product complex of the gas-phase reaction HfCpCl3 + SiH(OSiH3)3 → HfHCl3 + Si(OSiH3)3(cyclo[CHCHCHCHCH]), singlet; second reactant: a molecular model of a hydride; surface modeled: silica
functional: ωB97X-D3(BJ)
Hf–C distance (bond broken in the reaction): 3.03 angstrom
bond order (Mayer) of the Hf–C bond broken on going from reactants to products: 0.33
Si–H distance (bond broken in the reaction): 1.80 angstrom
bond order (Mayer) of the Si–H bond broken on going from reactants to products: 0.34
hafnium–hydrogen distance for the bond that the reaction forms: 1.91 angstrom
Mayer bond index of the Hf-H bond that the reaction creates: 0.57

one extra H2O molecule (intact or dissociated into two OH groups) in amorphous In-Ga-Zn-O (In:Ga:Zn = 5:1:6), at a site beside a void where it rests at charge 0 as two hydroxyls, with O bonded to In at 2.18 Å, In at 2.29 Å, In at 2.34 Å, and O bonded to Zn at 1.98 Å, In at 2.18 Å
functional: DD-PBE0
remark: a learned potential made the glass; not checked against measurements, and a related check on crystals missed; one site in one model; includes a lasting rearrangement of the glass
reaction energy for dissociation of the molecule into two hydroxyls: -0.42 eV

gaseous Zr(O)H2, name: dihydridooxozirconium
functional: PBE0-D3(BJ)//ωB97X-D3(BJ)
remark: not checked against measurements
vertical ionisation energy (VIE): 10.02 eV
AIE (cation rearranges): 7.33 eV
electron affinity at the fixed neutral geometry: 1.28 eV
EA_adiab: 1.38 eV
vertical photodetachment energy of the anion: 1.47 eV

the 180° domain wall on (21-30) in wurtzite Al0.870B0.130N, an IDB* with a kink every 2½ cells, whose step moves those kinks, one random arrangement of 216 sites
functional: r2SCAN+rVV10
remark: not checked against measurements
domain-wall energy: 279 mJ/m²